When the Si-terminated fluorite NiSi2(111) / 7 atomic planes of N-terminated rock-salt TaN(111) / Si-terminated fluorite NiSi2(111) junction (listed from the bottom up, matched at 3:4:3 surface cells, strained by up to 3%, each crystal's close-packed rows turned from the last one's by 30° then 30°, the two leads aligned) is calculated with LAK + Landauer transport (remark: the same calculation in r2SCAN missed its lab check on sharp joins of pure metals; an idealized interface), the area-specific resistance is 9.07 fΩ m², the average electron reflection coefficient is 85.3 % and the area-normalised Landauer conductance, G/A is 0.09404 ×10¹⁵ S/m².